First-principles data

According to HSE, trigonal Na$_7$KO$_4$ [P3m1, no. 156] has an E$_{mix}$ (ref. Na$_2$O and K$_2$O, both P$\bar{3}$m1) of -2.596 meV per atom.
At the optB86b-vdW level, trigonal NaK$_3$O$_2$ [P$\bar{3}$m1, no. 164] (remark: doubtful: it includes the strain energy of another functional's geometry) shows an E$_{mix}$ (ref. Na$_2$O and K$_2$O, both P$\bar{3}$m1) of 5.948 meV per atom.